Within r²SCAN-D4//ωB97X-D3(BJ), the gas-phase reaction Ru(EtCp)2 + Si(NH2)4 → Ru(NHSi(NH2)3)(EtCp) + EtCpH (second reactant: a molecular model of an amino group; surface modeled: silicon nitride; EtCpH: 1-ethylcyclopentadiene) (remark: not checked against measurements; the new group bends back onto the metal, which a surface may not allow) is found to have a reaction enthalpy at 298 K of 197.8 kJ/mol.
Within PW6B95-D3(BJ)//ωB97X-D3(BJ), GaF3 + SiH2 → Ga(SiH2F)F2 (insertion, gas phase) is found to have a reaction enthalpy at 298 K of -315.0 kJ/mol.
the gas-phase silylation reaction Co(CH2CHCH2)(CO)3 + SiH4 → Co(SiH3)(CO)3 + CH3CHCH2 was studied in PW6B95-D3(BJ)//ωB97X-D3(BJ) (remark: not checked against measurements), where its reaction enthalpy at 298 K equals 24.0 kJ/mol.
Within ωB97M-V//ωB97X-D3(BJ), the gas-phase conversion of SiCl4 to SiCl3OCH3 via protonolysis by CH3OH with release of HCl is found to have a reaction enthalpy at 298 K of -30.8 kJ/mol, a Gibbs energy of reaction at 100 °C and 1 bar of -30.6 kJ/mol, a Gibbs energy of reaction at 200 °C and 1 bar of -30.2 kJ/mol, a Gibbs energy of reaction at 300 °C and 1 bar of -29.9 kJ/mol and a Gibbs energy of reaction at 400 °C and 1 bar of -29.5 kJ/mol.
Within r²SCAN-D4//ωB97X-D3(BJ), the gas-phase conversion of SiH2Cl2 to SiH2ClI via protonolysis by HI with release of HCl is found to have a reaction enthalpy at 298 K of 17.4 kJ/mol.
the gas-phase reaction CuCp2 + H2O → CuCp(OH) + CpH was studied in r²SCAN-D4//PBE0-D3(BJ) (remark: not checked against measurements), where its reaction enthalpy at 298 K equals 61.8 kJ/mol.
Within PW6B95-D3(BJ)//ωB97X-D3(BJ), the gas-phase formation of TiHCl3 and BH2Cl from TiCl4 and BH3 via ligand exchange (remark: not checked against measurements) is found to have a reaction enthalpy at 298 K of 71.6 kJ/mol.
the gas-phase oxidative addition of Si2H6 to MoCl4 to form Mo(SiH3)2Cl4 was studied in CCSD(T)//ωB97X-D3(BJ) (remark: the same calculation in ωB97M-V missed its lab check on transition metals' reaction enthalpies), where its reaction enthalpy at 298 K equals 91.7 kJ/mol.
Within ωB97M-V//PBE0-D3(BJ), the gas-phase reaction Zr(N(CH3)2)3Cp → Zr(N(CH3)2)2Cp + N(CH3)2 (remark: not checked against measurements) is found to have a reaction enthalpy at 298 K of 345.2 kJ/mol.
the gas-phase reaction Al(Me-amd)(CH3)2 → Al(CH3)2 + Me-amd (Me-amd: N,N'-dimethylacetamidinate) was studied in ωB97M-V//PBE0-D3(BJ) (remark: not checked against measurements), where its reaction enthalpy at 298 K equals 505.5 kJ/mol.
the gas-phase reaction ZrCl4 → ZrCl3 + Cl was studied in ωB97M-V//PBE0-D3(BJ) (remark: not checked against measurements), where its reaction enthalpy at 298 K equals 473.1 kJ/mol.
Within ωB97M-V//PBE0-D3(BJ), the gas-phase reaction BMe2(NMe2) → BHMe2 + MeN=CH2 (remark: not checked against measurements) is found to have a reaction enthalpy at 298 K of 228.0 kJ/mol, a Gibbs energy of reaction at 298 K and 1 bar of 175 kJ/mol, a Gibbs energy of reaction at 500 K and 1 bar of 139 kJ/mol and a Gibbs energy of reaction at 700 K and 1 bar of 103 kJ/mol.